Simulation summary

[PBEsol] Ru2ZnSi (space group P4/mmm), Fe_Ru, 25% Fe-doped: density of states within about 0.4 eV of the Fermi level = 0.763 states/eV per atom, spin polarisation near the Fermi level = -41.02 %, net spin moment of the cell = 1.86 μB, largest spin moment on one atom = 1.457 μB
[r²SCAN+SOC] MgTe (space group Fm-3m) (remark: doubtful: it includes the strain energy of another functional's geometry): formation energy = -1.0 eV/atom; vs experimental value: MgTe (phase not stated): formation enthalpy = -50 kcal/mol (298 K)